1. In₂TeSe in R-3m, neutral Te-on-In antisite, 28-atom simulation cell: GGA-PBEsol DOS near E_F (about ±0.4 eV) 0.452 states/eV per atom
2. intermetallic Hf₂Pt₉Bi in P4/mmm, neutral Hf-on-Pt antisite (site 3 of 4), 24-atom simulation cell: HISS DOS near E_F (about ±0.4 eV) 0.361 states/eV per atom
3. intermetallic WRh₃ in P6₃/mmc, Ca substituting for Rh, site fraction 1/18: GGA-PBEsol DOS near E_F (about ±0.4 eV) 0.714 states/eV per atom
4. intermetallic Hf₅Ir₃ in P6₃/mcm, Au substituting for Ir, doped with 8.33% gold: HSE06 hybrid DFT DOS near E_F (about ±0.4 eV) 0.664 states/eV per atom
5. TiCoSn in P63/mmc, neutral Ti-on-Co antisite, 36-atom cell: GGA-PBEsol DOS near E_F (about ±0.4 eV) 0.880 states/eV per atom
6. La₂YSb₂ (lanthanum yttrium antimonide) in P4/mbm, Sn substituting for Sb, site fraction 1/16: DFT-LDA DOS near E_F (about ±0.4 eV) 0.947 states/eV per atom
7. Sc₈Si₃Te₄Se in R-3m, neutral native Si interstitial, 32-atom simulation cell: HSE06 hybrid DFT DOS near E_F (about ±0.4 eV) 0.323 states/eV per atom
8. Sr2PtPd3 in R-3m, Ni substituting for Pt, 1 in 4: HSE06 hybrid DFT DOS near E_F (about ±0.4 eV) 0.281 states/eV per atom
9. Ta₂W₂S₇Se in Cm, As substituting for S (site 7 of 7), site fraction 1/21: HSE06+D3(BJ) DOS near E_F (about ±0.4 eV) 0.217 states/eV per atom
10. BaScB₂O₆ in R-3, Ge substituting for B, site fraction 1/8: GGA-PBEsol DOS near E_F (about ±0.4 eV) 0.426 states/eV per atom
11. intermetallic Ir₃Pt in P4/mmm: r2SCAN meta-GGA DOS near E_F (about ±0.4 eV) 1.014 states/eV per atom
12. Ti3Sn in Pm-3m: HSEsol DOS near E_F (about ±0.4 eV) 0.883 states/eV per atom
13. LaPd6Cu6 in C2/m, neutral Pd vacancy (site 2 of 3), 26-atom cell: r2SCAN meta-GGA DOS near E_F (about ±0.4 eV) 0.307 states/eV per atom
14. ScPdSi (scandium palladium silicide) in P31m, Y substituting for Sc, site fraction 1/9: rev-vdW-DF2 DOS near E_F (about ±0.4 eV) 0.545 states/eV per atom
15. ScPdNiGa in F-43m, neutral Ni-on-Pd antisite, 32-atom cell: GGA-PBEsol DOS near E_F (about ±0.4 eV) 0.602 states/eV per atom
16. In3Se4 in R-3m, S substituting for Se (3-fold site), 1 in 16: DFT-LDA DOS near E_F (about ±0.4 eV) 0.182 states/eV per atom